{"compound": "orthorhombic Ir5 Mn1 Ta2", "space_group": "Amm2", "method": "PBEsol+DMFT", "max. long-lived d moment (PM state) [μB]": 2.416, "maximum equal-time d-shell moment [μB]": 2.903}